crystal, space group, system, method, remark, ²⁷Al Fermi contact coupling A_iso [MHz], ²⁷Al anisotropic hyperfine constant b (A∥ = a + 2b) [MHz]
wurtzite AlN, P63mc, "Hf on Al's site next to Hf on Al's site, charge 0, spin 1, about Cs symmetry, nucleus: Al with 4 N at 1.88 to 1.89 Å, 3.27 Å from the atom with the most spin, mean of 2 alike", DD-PBE0 on HSE06 geometries, the ground state is unsure; the isotropic part lacks core polarization, 10.5, 0.77
α-Al2O3, "R-3c, rhombohedral", "Al-site Pb, charge 0, spin 1/2, about C3 symmetry, nucleus: Al with 6 O at 1.81 to 1.99 Å, 3.17 Å from the atom with the most spin, mean of 3 alike", HSE06, the isotropic part lacks core polarization, -4.82, 0.38